Computed values

crystal  symmetry  case  theory  remark  result
Mn2IrRhCo2Al2  P-4m2, No. 115  neutral antisite Mn on the Rh sublattice (Mn_Rh), 32-atom supercell, referenced to the pure elements  PBEsol  doubtful  ΔE_f 0.84 eV
Sn2ZrF8  C2/m, No. 12  -  HSE06  doubtful  electron band mass 1.03 m_0
WB  -  (100)-oriented film, roughly 10 Å in thickness, outermost W sites occupied by V  PBEsol  -  nearest-neighbor distance averaged over all atoms 2.037 angstrom; thickness between the outermost atoms 7.787 angstrom; minimum distance d_min from a substitution site to any atom in the rest of the slab 2.156 angstrom
Ti3Pd4(101) slab  I4/mmm, No. 139  9.6 Å slab  HSE06  -  WF 4.04 eV
MgZr2Ti  P4/mmm  neutral Zr-on-Ti antisite, 36-atom cell  r²SCAN+D3(BJ)  -  DOS near E_F (about ±0.4 eV) 0.851 states/eV per atom
CsKPdH4  I-4m2, No. 119  substitutional Sr impurity at the Cs site (Sr_Cs), 1 out of 4  r2SCAN  doubtful  total spin moment per cell 0.157 μB; highest spin moment of any atom 0.009 μB
Sc3Se  Pnma, No. 62  substitutional La impurity at the Sc site (La_Sc) (14-fold site), 1 out of 24  rev-vdW-DF2  doubtful: it includes the strain energy of another functional's geometry  substitution energy 0.38 eV
AcAt3  P63/m, No. 176  -  PBEsol  -  atomic volume 43.9 Å³/atom